DFT results

## Bi2 Ca1 O4 (110) in C2/m, 13.3 Å film
vdW-DF-C09 results
electron affinity (EA): 3.72 eV

## C15 TiCo2, gold-on-cobalt substitution (Au_{Co}), 1 in 16
PBEsol results
DOS within ~0.4 eV of E_F: 1.408 states/eV per atom
spin polarisation near the Fermi level: -6.76 %
largest local spin magnetic moment μ_spin: 0.243 μB

## Ir5 Pd1 in P-3m1
LDA results
DOS within ~0.4 eV of E_F: 1.063 states/eV per atom

## F6 Mo1 Na2 in P-31m
r2SCAN results
a: 5.406 Å
length of lattice vector c: 4.768 Å

## Au5CuBi in P4/mmm, Ag substituting for Bi, 1 in 4
MS-PBEl results
DOS within ~0.4 eV of E_F: 0.337 states/eV per atom

## K2MnHgCl6 in P-1, (110) surface, 7.2 Å film
HSE06 results
remark: not the ground state
average nearest-neighbour interatomic distance: 2.489 Å
slab thickness between the outermost nuclei: 8.182 Å
min. internuclear distance: 2.295 Å

## potassium dichromate in C2/c, vanadium-on-chromium substitution, 1 in 8
r2SCAN results
net spin magnetic moment per cell: 1 μB
largest local spin magnetic moment μ_spin: 0.696 μB

## Cr1 H6 K2 Na1 in Fm-3m
PBEsol results
ΔE_f: -0.19 eV per atom

## Ca2 Cr3 O8 in C2/m, neutral chromium-on-calcium antisite (Cr_{Ca}), 26-atom cell, from the pure elements
HSE06 results
remark: doubtful: it includes the strain energy of another functional's geometry
E_form: 3.08 eV

## Nb10 Si7 in P-31m, arsenic-on-silicon substitution (As_{Si}) (6-fold site), 1 in 14
PBEsol results
ΔE_sub: 0.04 eV

## Al2 Ga1 In1 N1 P3 in Cm
SOGGA11 results
remark: doubtful: it includes the strain energy of another functional's geometry
ΔE_f: -0.33 eV per atom

## chromium aluminum carbide in R3m, titanium-on-chromium substitution (Ti_{Cr}) (site 2 of 2), 1 in 14
MACE-MPA-0 (machine-learned potential) results
ΔE_sub: -1.39 eV

## Cs3RbBr4F4 in Amm2
HSE06 results
ΔE_f: -1.87 eV per atom

## D022 vanadium trialuminide, zirconium-on-aluminum substitution (Zr_{Al}) (site 1 of 2), 1 in 27
r2SCAN results
a: 3.782 Å
length of lattice vector c: 8.237 Å
average distance from the dopant site to its 12 nearest neighbors: 2.812 Å
volume change per atom: 1.973 %

## Ga2 Mo1 Nb2 (101) in P4/mbm, 10.9 Å film
r2SCAN+SOC results
DOS within ~0.2 eV of E_F: 0.545 states/eV per atom

## potassium ditungstate (010) in P21/c, 6.9 Å film
BEEF-vdW results
remark: doubtful: it includes the strain energy of another functional's geometry
γ_surf: 0.28 J/m²

## F5 K4 Rb1, thin (110)-oriented layer, about 11 Å thick ({321} on the underlying cubic axes)
HISS results
computed E_g^dir: 6.855 eV

## A15 Mo3Al in Pm-3n, In substituting for Al, 12.5% In
OFR2 results
DOS within ~0.4 eV of E_F: 0.460 states/eV per atom

## BaMg6Al2 in P4/mmm
HSE06 results
bulk modulus B: 38 GPa

## Lu1 Po2 Tl1 (11-20) in R-3m, 13.2 Å film
optB88-vdW results
γ_surf: 0.53 J/m²

## K1 N2 Ta1 in I-42d, neutral potassium vacancy defect (v_{K}), 32-atom cell, from the pure elements
PBEsol results
E_form: 3.02 eV

## Ca1 Mg1 Y1 Zn1 (110) in P4mm, 10.1 Å film
HSE12s results
remark: doubtful: it includes the strain energy of another functional's geometry
γ_surf: 0.78 J/m²

## Li2 Mg1 S1 Se3 Si1 in Cm
PBEsol results
density: 3.135 g/cm3
average nearest-neighbour interatomic distance: 2.302 Å
a: 7.862 Å
cell parameter along the b axis: 7.959 Å
length of lattice vector c: 6.862 Å
cell angle beta (conventional cell): 124.2 degrees

## La1 Pd6 Te2 (100) in I4mm, 8.2 Å film
HSE06 results
remark: doubtful: it includes the strain energy of another functional's geometry
γ_surf: 0.87 J/m²

## manganese aluminum (101) in I41/amd, 6.6 Å film
r2SCAN results
workfunction: 4.01 eV

## Bi2 Ga1 Hf6 in P-62m, neutral oxygen at an interstitial site (O_{i}), 27-atom cell
r2SCAN results
largest displacement of a host atom: 0.194 Å

## P1 Ru1 Ta1 in Pnma, chromium-on-ruthenium substitution (Cr_{Ru}), 1 in 8
OFR2 results
remark: doubtful: it includes the strain energy of another functional's geometry
ΔE_sub: 0.53 eV

## Mg1 O8 Sn3 Zn4 in Pm
B3PW91 results
computed largest gap near E_F: 3.132 eV
computed HOMO-LUMO energy gap ΔE_HL: 3.132 eV

## ZnO in R3m, neutral Zn vacancy (site 3 of 3), 24-atom cell
r2SCAN+D3(BJ) results
net spin magnetic moment per cell: 1.993 μB
largest local spin magnetic moment μ_spin: 0.371 μB

## Mo1 W6 in Fmmm
PET-MAD-S 1.6 (machine-learned potential) results
ΔE_f: 0.00 eV per atom

## Ba4 Sr1 Zn5 (101) in P4/mmm, 11.6 Å film
PBEsol results
remark: doubtful
DOS within ~0.2 eV of E_F: 0.851 states/eV per atom

## K2 O5 S2 (010) in P21/m, 6.1 Å film
vdW-DF2 results
remark: doubtful: it includes the strain energy of another functional's geometry
γ_surf: 0.37 J/m²